Simulation summary

Q: What does transition-state theory on PBEsol give for a single W adatom on the Ru(0001) surface whose outermost layer is one-quarter Ge (remark: not checked against measurements; the added element's arrangement is assumed; the prefactor is assumed, and may be tenfold off)?
A: The surface exchange rate per path for the adatom at 25 °C is 2.2e-06 s⁻¹, the surface exchange rate per path for the adatom at 100 °C is 0.014 s⁻¹, the surface exchange rate per path for the adatom at 250 °C is 330 s⁻¹ and the surface exchange rate per path for the adatom at 400 °C is 94000 s⁻¹.